According to r2SCAN+rVV10, a free-standing HfO2 slab (parent phase: tetragonal P42/nmc, orientation: (112), cation layers: 7) (indexed with a = 3.6 Å, b = 3.6 Å, c = 5.2 Å, no adsorbates) (remark: not checked against measurements; the film left that phase as it relaxed, and what it became depends on the search) has a mean cation Bader charge QB in cation layer 7 from the higher-vacuum-level side of 2.59 e. At the r2SCAN+rVV10 level, an isolated slab with 8 metal-atom layers built from bulk ferroelectric Pca21 Hf0.5Zr0.5O2 in the (110) orientation (polar c axis, layer-by-layer Hf/Zr ordering, 2 adsorbed H2O per face per 37 Å² surface unit cell) (remark: not checked against measurements; sensitive to the arrangement of H) shows a mean cation Bader charge QB in cation layer 7 from the higher-vacuum-level side of 2.67 e and a mean cation Bader charge QB in cation layer 8 from the higher-vacuum-level side of 2.67 e.